[rev-vdW-DF2] Ti2SiSn in P-6m2: calculated energy band gap = 0.00 eV
[r²SCAN] trigonal AlIn5Sb6 in P3m1, fixed Ga5AlSb6 cell: calculated energy band gap = 0.96 eV
[HSE06] trigonal Cd6SeS2Te3 in P31m: calculated energy band gap = 0.95 eV
[PBE] trigonal Na3ClI2 in P-3m1, (0001) biaxial strain, ε = +3%: calculated energy band gap = 3.37 eV
[LDA] hexagonal La2O3: calculated energy band gap = 3.73 eV; vs observed: band gap = 5.7 eV
[LDA] bixbyite In2O3: calculated energy band gap = 0.99 eV; vs observed: band gap = 2.8 eV (cubic)
[mBJ] monoclinic Si2GeO6 in C2: calculated energy band gap = 7.10 eV
[HSE06@PBE] rhombohedral ordered Zn0.5Cd0.5SnO3 in R3: calculated energy band gap = 2.64 eV
[HSE06@PBE] beta-Sn3N4 in P63/m: calculated energy band gap = 1.30 eV; vs observed: Sn3N4 (γ, spinel, Fd-3m): band gap = 1.6 eV (direct, approximate)
[r²SCAN] monoclinic CuNiRh2 in Cm, uniaxial strain ε = -0.75% along [100]: calculated energy band gap = 0.00 eV
[HSE06@PBE] rhombohedral PbCaF4 in R-3m, (0001) biaxial strain, ε = -2%: calculated energy band gap = 5.76 eV
[GW (G0W0 from PBEsol)] hexagonal TiSiO4 in P63mc, (0001) biaxial strain, ε = +1%: calculated energy band gap = 7.11 eV